DFT results

When SrV4O8 in #12 is calculated with GW (G0W0@HSE06), the calculated E_gap is 2.28 eV.
We ran HSE06 hybrid DFT on Sr7SnP6 in Ibam and found that its calculated E_gap is 1.66 eV.
We ran HSE06 hybrid DFT on Ca2AgAtO6 in #146 and found that its calculated E_gap is 0.52 eV.
When Sb3PoO9 in Cmcm is calculated with r2SCAN meta-GGA, the calculated E_gap is 1.06 eV.
When YPtBi (yttrium platinum bismuth) in #216 is calculated with HSE06 hybrid DFT, the calculated E_gap is 0.00 eV.
We ran HSE06 hybrid DFT on La3AlGe3 in Imm2 and found that its calculated E_gap is 0.00 eV.
When Y2Pd4InSi3 in P-4m2 is calculated with r2SCAN meta-GGA, the calculated E_gap is 0.00 eV.
We ran HSE06 hybrid DFT on ZnWF6 in R-3 and found that its calculated E_gap is 2.07 eV.
When NbPd2Cu in #139 is calculated with r2SCAN meta-GGA, the calculated E_gap is 0.00 eV.
We ran HSE06 hybrid DFT on LiPbCeBr6 in #163 and found that its calculated E_gap is 4.22 eV.
We ran HSE06 hybrid DFT on Rb2PbCl4 in Pbam and found that its calculated E_gap is 4.19 eV.
We ran HSE06 hybrid DFT on C18H18GeSn in #2 and found that its calculated E_gap is 4.95 eV.
We ran HSE06 hybrid DFT on Ca2AlO3Br in #129 and found that its calculated E_gap is 5.77 eV.
We ran r2SCAN+rVV10 on FrRbTiSe3 in #12 and found that its calculated E_gap is 1.43 eV.
We ran HSE06 hybrid DFT on Na2PbNpBr8 in P2/m and found that its calculated E_gap is 1.71 eV.
When Rb2KNiF6 in #139 is calculated with HSE06 hybrid DFT, the calculated E_gap is 2.96 eV.
We ran r2SCAN meta-GGA on LiHfSbS4 in #74 and found that its calculated E_gap is 0.84 eV.
When Mn2O(PO4) in #2 is calculated with r2SCAN+U, the calculated E_gap is 0.63 eV.
We ran HSE06 hybrid DFT on Li3HoEr2Te6 in #12 (remark: 4f levels left out) and found that its calculated E_gap is 1.58 eV.
When C7H7N5 in #14 is calculated with HSE06 hybrid DFT, the calculated E_gap is 3.49 eV.
When Ba3V4S13 in C2/c is calculated with r2SCAN+rVV10, the calculated E_gap is 1.25 eV.
When Ca2NiRuSi2 in #115 is calculated with HSE06 hybrid DFT, the calculated E_gap is 0.00 eV.
We ran HSE06 hybrid DFT on Ac3Cu2RuO9 in #12 and found that its calculated E_gap is 0.51 eV.
When Y6GeSe3S2 in C2/m is calculated with HSE06 hybrid DFT, the calculated E_gap is 0.00 eV.